First-principles data

Compound, System, Functional, Remark, Result
a-Al2O3 on a-InGa3Zn2O8, Al atom (bonded to 5 O at 1.75 to 2.18 Å; 0.1 Å into the amorphous InGa3Zn2O8 from the interface) in a stack, HSE06 ΔSCF, atoms' shifts narrowly missed their lab check; one small model of the interface; the frozen core made Al's shifts 12% off in test molecules; includes this model's interface dipole, Al 2p XPS peak shift towards higher binding energy from the average position inside the amorphous Al2O3 -0.45 eV
reaction Mo(N(CH3)2)* + H* → Mo* + HN(CH3)2* on Mo(111), -, RPBE//rev-vdW-DF2, a lower minimum lies just before the saddle, barrier height from the separately adsorbed reactants 1.59 eV
clean (100) surface of TiN, "butylsilane adsorbed, 1.16 nm² of surface per supercell", optB88-vdW//r²SCAN+rVV10, not checked against measurements, molecular adsorption energy (negative if bound) -1.00 eV
gaseous RuO2F, name: fluorodioxoruthenium, ωB97M-V without VV10//ωB97X-D3(BJ), -, magnitude of the dipole moment 0.43 D
α-quartz SiO2(10-10) with 7.6 vicinal silanols per nm², "etch step (*O)3Si(OH) + HF(g) → (*O)3SiF + H2O(g) (HF replacing OH), simulation box with 1.31 nm² in-plane area", r²SCAN+rVV10, not checked against measurements, energy of adsorption before reaction (negative = favourable) -0.68 eV; energy of reaction for infinitely separated reactants and products 0.03 eV; reaction energy from separated reactants to adsorbed products -0.82 eV; desorption energy E_des of the volatile product 0.85 eV
a-In–Ga–Zn–O with cation ratio In:Ga:Zn = 5:1:3, "O atom (bonded to 1 In and 3 Zn; 3.67 Å from the defect) at an O vacancy (charge +2; the missing O was bonded to 3 In; nearest metals In at 2.3 Å, In at 2.6 Å, In at 2.6 Å, Zn at 2.9 Å and In at 2.9 Å)", r2SCAN meta-GGA, "not checked against measurements; a learned potential made the glass; without the cell's charged background, about 0.2 eV higher per unit of positive charge; with the core hole its sign may differ", "O 1s BE shift (initial state only) vs. mean O BE of the defect-free film 0.07 eV; O 1s BE shift (initial state only, same atom, defective minus pristine) 0.34 eV"
RuH(PF2)* on Ru(0001), -, RPBE//rev-vdW-DF2, the same calculation in rev-vdW-DF2 missed its lab check, "E_f (vs. Ru(s), HF(g), PH3(g), H2(g)) -1.22 eV"
amorphous InGaZnO4 of low density (4.75 g/cm³), "In atom (bonded to 4 O; to 5 O without the defect; 2.45 Å from the defect) at an O vacancy (charge 0; the missing O was bonded to 2 In and 1 Ga; nearest metals Ga at 1.6 Å, In at 1.8 Å, In at 2.4 Å, Ga at 3.4 Å and In at 3.6 Å)", r2SCAN meta-GGA, not checked against measurements; a learned potential made the glass; with the core hole its sign may differ, "In 1s BE shift (initial state only) vs. mean In BE of the defect-free film 0.48 eV; In 1s BE shift (initial state only, same atom, defective minus pristine) 0.47 eV"
a-In–Ga–Zn–O with cation ratio In:Ga:Zn = 1:1:2, "O atom (neighbours Zn at 1.95 Å (which has 5 O), Zn at 1.96 Å (4 O), Zn at 2.07 Å (4 O), In at 2.20 Å (4 O); 3.38 Å from the defect) at an O vacancy (charge 0; the missing O was bonded to 2 In and 2 Zn; nearest metals Zn at 1.7 Å, In at 1.7 Å, In at 2.3 Å, Zn at 3.0 Å and Ga at 3.5 Å)", r2SCAN meta-GGA, "such values missed their lab check; a learned potential made the glass; the structure isn't a minimum in HSE06; the sign means little, as η is near 1", ¹⁷O quadrupole coupling C_Q (eQV_zz/h) -0.90 MHz; asymmetry parameter η of the electric field gradient tensor 0.89
one Mo atom on free-standing pristine monolayer h-BN, at the transition state for passing through, r²SCAN+rVV10, -, deformation energy of the sheet 11.97 eV
entrance complex for the TiF3 + SiCl3F abstraction channel of the gas-phase TiF4 + SiCl3 reaction, S = 1/2, PBE0-D3(BJ)//ωB97X-D3(BJ), not checked against measurements, relative enthalpy at 298 K (vs. separated reactants) -7.3 kJ/mol
the Σ17 (334)[1-10] symmetric tilt grain boundary in fcc Au, -, RPBE, the same calculation in r2SCAN missed its lab check; a lower structure may exist; may depend on the cell's size, GB energy 0.212 J/m2
"single Li adatom on suspended graphene containing a H-passivated divacancy, one H on each of its 4 edge atoms", -, rev-vdW-DF2 on r²SCAN+rVV10 geometries, not checked against measurements, penetration barrier through the sheet from the landing site 0.59 eV
otherwise H-covered Si(001)-2×1, "band of the symmetric Si-H stretch of SiH3 bonded to Ge (2 modes per cell) at the reacting site after the step Si2H6(g) → SiH3* + SiH3* (at neighbouring atoms of two dimers in one row (bare Ge and bare Ge)), 2.4 nm² cell", r²SCAN+rVV10, the product may have lower forms, ω_harm (intensity-weighted mean) 2198 1/cm; Morse-corrected vibrational frequency 2120 1/cm; harmonic band position after H → D exchange 1563 1/cm
the aqueous equilibrium [Ce(H2O)9]⁴⁺ + C4H4O6²⁻ ⇌ [Ce(C4H4O6)(H2O)6]²⁺ + 3 H2O, "ligand, in any protonation state: L-tartrate", ωB97M-V/C-PCM//B3LYP-D4 with no outer waters, the same calculation in ωB97M-V/SMD missed its lab check, log10 of the complex formation constant at 25 °C 41.3
gas-phase ion-pair formation e⁻ + SH(NEtMe) → SH⁻ + NEtMe⁺ (rearranged) + e⁻, -, B2GP-PLYP-D3(BJ)//ωB97X-D3(BJ), not checked against measurements, thermochemical onset at 0 K 5.42 eV